{"formula": "Pd3PtAl8", "sg": "Pm-3m", "xc": "SCAN+rVV10", "energy of mixing from PdAl2 and PtAl2 in the Fm-3m structure [meV/atom]": 1.092}